Calculated properties

With PET-OMat-S (machine-learned potential), we obtain for B4 Co1 Fe3 (space group C222) an enthalpy of formation of -0.36 eV atom⁻¹. With PET-MAD-S 1.6 (machine-learned potential), we obtain for Cd5 Pb3 Te8 (space group Cm) an enthalpy of formation of -0.48 eV atom⁻¹. With WC, we obtain for cubic ScPb2TaO6 an enthalpy of formation of -2.60 eV atom⁻¹. Calculations on Ba1 Ca1 O6 Zr2 (space group Fm-3m) with r²SCAN yield an enthalpy of formation of -3.49 eV atom⁻¹. Calculations on C1 Hf1 N1 Nb1 (space group P3m1) with PBE yield an enthalpy of formation of -1.07 eV atom⁻¹. With PET-MAD-S 1.6 (machine-learned potential), we obtain for Be1 C1 Ge1 Te1 (space group I2_12_12_1) an enthalpy of formation of 0.38 eV atom⁻¹. Calculations on TmCo3Ge (space group P4/nmm) with PBE yield an enthalpy of formation of -0.26 eV atom⁻¹. Calculations on O2 Ta1 (space group I4_1/amd) with SevenNet-l3i5 (machine-learned potential) yield an enthalpy of formation of -2.57 eV atom⁻¹.